First-principles data

formula & symmetry & functional & remark & formation energy from the elements [eV per atom] \\
\hline
Al$_{3}$P$_{2}$As & I$\bar{4}$m2 & SCAN & doubtful: it includes the strain energy of another functional's geometry & -0.70 \\